W2Mo2S5Se3 (P3m1), +3.6% biaxial strain in the (0001) plane by GFN1-xTB (tight binding) (remark: doubtful: it relaxed to a cell whose proportions differ from the given one's by over 8%) -> E_strain 27.23 meV per atom, average in-plane normal stress (+ tensile, − compressive) 6.352 GPa
SiO2 (C2), +2% biaxial strain in the (001) plane, other dimensions held by non-SCC DFTB (tight binding) -> E_strain 6.105 meV per atom, average in-plane normal stress (+ tensile, − compressive) 2.983 GPa
Sr3CoIrO6 (R-3c), +3% biaxial strain in the (0001) plane by CHGNet 0.3.0 (machine-learned potential) -> E_strain 10.90 meV per atom, average in-plane normal stress (+ tensile, − compressive) 3.982 GPa
Sn3Ge4Te7 (C2/m), +3% biaxial strain in the (010) plane, other dimensions held by r²SCAN (remark: doubtful) -> E_strain 14.90 meV per atom
AlSb (F-43m), -3.6% biaxial strain in the (001) plane, other dimensions held by r²SCAN -> E_strain 32.84 meV per atom, average in-plane normal stress (+ tensile, − compressive) -5.349 GPa
ordered AlAs0.5Sb0.5 (R3m, rhombohedral), +2.4% isotropic strain within the (10-10) plane by LAK -> E_strain 12.34 meV per atom, average in-plane normal stress (+ tensile, − compressive) 2.959 GPa
RhSn (P213, cubic), -0.5% [110] uniaxial strain by DFT-LDA -> E_strain 0.252 meV per atom, uniaxial stress σ (positive in tension) -0.895 GPa
ordered Sn1.5Ge0.5SiN4 (Pm, monoclinic), -0.75% isotropic strain within the (100) plane by GGA-PBEsol -> E_strain 1.417 meV per atom, average in-plane normal stress (+ tensile, − compressive) -2.131 GPa
ordered Ga0.875Al0.125Sb (Pmm2, orthorhombic), -2.4% isotropic strain within the (001) plane by DFT-LDA -> E_strain 9.816 meV per atom, average in-plane normal stress (+ tensile, − compressive) -2.434 GPa
rutile HfO2, +1.2% isotropic strain within the (001) plane by MACE-MPA-0 (machine-learned potential) -> E_strain 3.887 meV per atom, average in-plane normal stress (+ tensile, − compressive) 4.016 GPa
Pb3Sn2Se2Te3 (I4mm, tetragonal), -3% [110] uniaxial strain by GGA-PBE -> E_strain 10.61 meV per atom, uniaxial stress σ (positive in tension) -3.591 GPa
Hf2TiS6, sheet, +1.5% biaxial strain in its plane by GGA-PBE -> E_strain 4.962 meV per atom, mean normal membrane stress (tension positive) 1.399 N/m